{"formula": "(010)-oriented Al11Sc12BiN24 surface", "sg": "Pm", "xc": "r2SCAN", "E_surf [J/m2]": 1.3}
{"formula": "Ga5P3Te3", "sg": "Pmm2", "xc": "HSE06", "net magnetic moment μ [μB/atom]": 0.0}
{"formula": "(10-10)-oriented CrAs surface", "sg": "P63/mmc", "xc": "r2SCAN", "remark": "on (10−10), O next to Cr, H to As", "adsorption energy ΔE_ads of H2O dissociated into neighboring fragments, calculated with r2SCAN [eV]": -1.90}
{"formula": "(01-1)-oriented BiGe3Te6 surface", "sg": "P-1", "xc": "r2SCAN+rVV10", "WF [eV]": 5.2}
{"formula": "Ho3CoO6", "sg": "Cmc21", "xc": "r2SCAN+rVV10", "remark": "4f moments left out; the magnetic order is undecided", "net magnetic moment μ [μB/atom]": 0.4}
{"formula": "(021)-oriented beta-Cu3Ti surface", "xc": "the study of adsorption in BEEF-vdW (on RPBE's structures)", "σ_BEEF-vdW(ΔE_ads(S)) [eV]": 0.19}
{"formula": "Rb2TeCl4", "sg": "I4/mmm", "xc": "an optimally tuned hybrid (PBE-based, with a spin-orbit correction)", "theoretical difference between the minimum direct gap and the fundamental gap with the optimally tuned hybrid functional [eV]": 0.12}
{"formula": "Sc7GeS5", "sg": "Cmcm", "case": "neutral S vacancy", "xc": "r2SCAN", "net moment change per monovacancy (ΔM_vac) [μ_B]": 0.00}
{"formula": "SrGa2Te4", "sg": "I422", "xc": "r2SCAN", "crystallographic density Dx [g/cm3]": 5.20, "signed distance to the hull of all other phases (positive above) [meV/atom]": 12, "cohesive energy [eV atom⁻¹]": 3.24}
{"formula": "K2SiTe5", "sg": "I4/mcm", "xc": "r2SCAN", "crystallographic density Dx [g/cm3]": 4.44, "signed distance to the hull of all other phases (positive above) [meV/atom]": 17, "cohesive energy [eV atom⁻¹]": 2.82}
{"formula": "Sn2BeMgP4", "sg": "I-4", "xc": "r2SCAN+rVV10", "compression modulus [GPa]": 72}
{"formula": "(110)-oriented BiAgPd2 surface", "sg": "Fm-3m", "xc": "r2SCAN", "r²SCAN adsorption energy of OH [eV]": 0.35, "r²SCAN adsorption energy of OOH [eV]": 3.81, "r²SCAN relative adsorption energy ΔΔE_ads(OH − OOH) [eV]": -3.463}
{"formula": "marcasite-type NiSb2", "xc": "r2SCAN", "G [GPa]": 49, "modulus of elasticity [GPa]": 126}
{"formula": "(001)-oriented CoLaGeN surface", "sg": "P4/nmm", "xc": "PET-MAD, on structures that it relaxed and DFT didn't", "remark": "on the LaN side of (001), next to La and N", "dissociative adsorption energy of H2 with fragments on neighboring sites, relaxed and evaluated with a machine-learned potential [eV]": -0.57}
{"formula": "(211)-oriented GaFeMgO4 surface", "sg": "Imma", "xc": "r2SCAN+U", "remark": "may be polar", "E_surf [J/m2]": 1.6}
{"formula": "HfMoP", "sg": "P-62m", "case": "(11-21) surface", "xc": "r2SCAN", "E_surf [J/m2]": 2.3}
{"formula": "Be3ScAs3", "sg": "R-3", "xc": "r2SCAN+rVV10", "volume [Å³ per atom]": 16}
{"formula": "BiAgP2S6", "sg": "P-1", "xc": "r2SCAN+rVV10", "crystallographic density Dx [g/cm3]": 4.33, "signed distance to the hull of all other phases (positive above) [meV/atom]": -11, "cohesive energy [eV atom⁻¹]": 3.47}
{"formula": "zinc-blende BePo", "xc": "G₀W₀@r2SCAN", "one-shot GW band gap [eV]": 2.67}
{"formula": "Ca4MnO5", "sg": "R-3m", "xc": "r2SCAN+U", "volume [Å³ per atom]": 13}
{"formula": "ScAlO3 perovskite", "sg": "Pnma", "xc": "TASK", "theoretical TASK band gap indirectness (E_dir − Eg) [eV]": 0.17}
{"formula": "BiTiNbO6", "sg": "Pna21", "xc": "DD-r2SCANH with spin-orbit coupling", "theoretical Eg [eV]": 3.8}
{"formula": "Hf5ZrN6", "sg": "C2/m", "case": "dilute Ru solute", "xc": "r2SCAN", "ruthenium heat of solution [eV]": 1.87, "solution energy of Ru at the solubility limit [eV]": 1.87, "Ru-induced volume change per dopant atom [Å³]": 3.0}
{"formula": "MgGeP2", "sg": "I-42d", "xc": "r2SCAN", "electron effective mass for density of states calculations [m0]": 1.32, "m*_DOS,h [m0]": 0.47, "average effective mass of holes with the r²SCAN functional [m0]": 0.48, "minimum CB to CB+1 separation ΔE_min around the CBM [eV]": 0.00, "smallest principal value of the conduction-band effective mass tensor [m0]": 0.40, "maximum directional electron effective mass [m0]": 0.54}
{"formula": "WNb2Se2S4", "sg": "Cm", "xc": "rev-vdW-DF2", "energy barrier for interlayer sliding [meV/Å²]": 2.24, "interlayer sliding barrier (at the harder gap if there are two) [meV/Å²]": 2.24}
{"formula": "BaSiO3", "sg": "P212121", "case": "interstitial B", "xc": "r2SCAN", "relaxation volume of one B interstitial [Å³]": 25.1, "change in the cell's net magnetic moment due to a single boron interstitial [μ_B]": 1}
{"formula": "(001)-oriented ZrHf2GeO8 surface", "sg": "I-42m", "xc": "band alignment (HSE06, as a correction to r2SCAN)", "HSE06 electron injection barrier from cubic SiC [eV]": 1.62, "HSE06 valence band offset (hole barrier) from cubic SiC [eV]": 2.20, "minimum band offset relative to cubic SiC at the most stable surface (HSE06) [eV]": 1.62}
{"formula": "Be2GeSiAs4", "sg": "I-4", "case": "selenium-for-arsenic substitution", "xc": "a hydrogen-like model (on r2SCAN's band mass)", "remark": "a hydrogen-like estimate", "EC − ED (HSE06) [eV]": 0.03, "min(ET − EV, EC − ET) for the deepest defect level in HSE06 [eV]": 0.03}
{"formula": "CdTe", "xc": "the study of doping limits (r2SCAN, against HSE06's band edges)", "p-type Fermi-level pinning energy above the valence-band maximum [eV]": -0.24, "upper limit of the Fermi level under n-type doping, measured down from the CBM [eV]": -0.434}
{"formula": "Ag8Sr3", "sg": "Immm", "xc": "r2SCAN", "volume [Å³ per atom]": 25}
{"formula": "W2CoB2", "sg": "Immm", "case": "(112) surface", "xc": "RPBE", "RPBE adsorption energy of N [eV]": -1.01}
{"formula": "MoHf2O6", "sg": "P-1", "case": "neutral molybdenum vacancy", "xc": "r2SCAN+U", "net moment change per monovacancy (ΔM_vac) [μ_B]": -6}